DFT results

We ran r2SCAN+rVV10 on TlAgHg3S4 (space group C2) and found that its energy of formation is -0.18 eV/atom. When VNiAs (space group P-62m) is calculated with r²SCAN, the volume is 13.2 Å³/atom. We ran PBE on Cs2CrSe2 (space group Cmcm) and found that its largest atomic moment is 3.28 μB, its magnetisation is 0.00 T and its lead of parallel spins over the best other order is -101 meV per magnetic atom. When rock salt GdTe is calculated with PBE, the energy of formation is -1.44 eV/atom.